1. MgLi₂GeS₄ in I-42m, tetragonal, on the lattice of MgLi2SnS4: DFT (r2SCAN) G_VRH 19.76 GPa, E_Hill 49.52 GPa, C11 55.89 GPa, C12 30.95 GPa, C13 22.47 GPa
2. CrAg₅ in C2/m, monoclinic: SevenNet-0 (machine-learned potential) G_VRH 19.28 GPa, E_Hill 53.95 GPa, highest Γ-point phonon frequency of the simulation cell 179.0 1/cm, Poisson's ratio from the Hill-averaged bulk and shear moduli 0.400, v_L (polycrystal) 3.547 km s⁻¹, aggregate shear-wave velocity V_S 1.451 km s⁻¹
3. Ca4TaNbO9 in P3c1: MACE-MPA-0 (machine-learned potential) G_VRH 47.76 GPa, E_Hill 125.1 GPa, C11 198.0 GPa, C12 97.62 GPa, C13 57.76 GPa, C33 173.0 GPa
4. SrSiOSe2 in P212121: DFT (PBEsol) G_VRH 19.87 GPa, E_Hill 47.23 GPa, Poisson's ratio from the Hill-averaged bulk and shear moduli 0.188, v_L (polycrystal) 3.508 km s⁻¹, aggregate shear-wave velocity V_S 2.174 km s⁻¹
5. CrAs2 in Pa-3: PET-OMat-S (machine-learned potential) G_VRH 5.74 GPa, E_Hill 16.86 GPa, total energy with respect to the C2/m structure 175.1 meV/atom, Poisson's ratio from the Hill-averaged bulk and shear moduli 0.469, v_L (polycrystal) 4.116 km s⁻¹, aggregate shear-wave velocity V_S 0.989 km s⁻¹
6. Pd₆BBi₂ in Fm-3m, cubic: PET-OMat-S (machine-learned potential) G_VRH 16.38 GPa, E_Hill 46.95 GPa, C11 139.9 GPa, C12 105.0 GPa, C44 15.71 GPa, Poisson's ratio from the Hill-averaged bulk and shear moduli 0.433
7. Y₂CoIn₈ in P4/mmm, tetragonal, on the lattice of Sc2CoIn8: PET-OMat-S (machine-learned potential) G_VRH 36.23 GPa, E_Hill 93.79 GPa, C11 118.5 GPa, C12 49.67 GPa, C13 55.76 GPa, C33 126.1 GPa
8. Rb₂ZnH₄ in I4/mmm, tetragonal: DFT (PBEsol) G_VRH 13.81 GPa, E_Hill 33.54 GPa, C11 43.14 GPa, C12 17.38 GPa, C13 8.84 GPa
9. LaAgSb in P6₃/mmc, hexagonal: PET-OMat-S (machine-learned potential) G_VRH 28.26 GPa, E_Hill 71.86 GPa, C11 101.6 GPa, C12 48.68 GPa, C13 36.93 GPa, C33 54.22 GPa
10. MgAg2SiS2Se2 in C2: PET-MAD-S 1.6 (machine-learned potential) G_VRH 15.78 GPa, E_Hill 43.13 GPa, Poisson's ratio from the Hill-averaged bulk and shear moduli 0.367, v_L (polycrystal) 4.142 km s⁻¹, aggregate shear-wave velocity V_S 1.899 km s⁻¹, Debye temperature derived from elastic moduli 223.2 K
11. GaAlB₂P₄ in P3m1, trigonal: PET-MAD-S 1.6 (machine-learned potential) G_VRH 76.97 GPa, E_Hill 187.1 GPa, C11 205.1 GPa, C12 51.58 GPa, C13 45.76 GPa, C33 301.9 GPa
12. Fe₃Te₄ in C2/m, monoclinic: PET-OMat-S (machine-learned potential) (remark: not the ground state) G_VRH 43.27 GPa, E_Hill 108.4 GPa, Poisson's ratio from the Hill-averaged bulk and shear moduli 0.253, v_L (polycrystal) 4.027 km s⁻¹, aggregate shear-wave velocity V_S 2.317 km s⁻¹, Debye temperature derived from elastic moduli 282.4 K